Simulation summary

Task: estimate the PET-OMat-S (machine-learned potential) result for tetragonal Cu₂CoHfSe₄ (I-42m).
Answer: volume 23 Å³ per atom

Task: estimate the r2SCAN+rVV10 result for orthorhombic Ge₃Se₂S (Amm2).
Answer: volume 23 Å³ per atom